Simulation summary

r2SCAN+SOC predicts that Zn$_{2}$Au$_{2}$ZrSr in P$\bar{3}$m1, no. 164 has an average volume per atom of 21.4 Å3/atom.
r2SCAN+SOC predicts that Pt$_{7}$PdZr in Fmm2, no. 42 has an average volume per atom of 15.6 Å3/atom.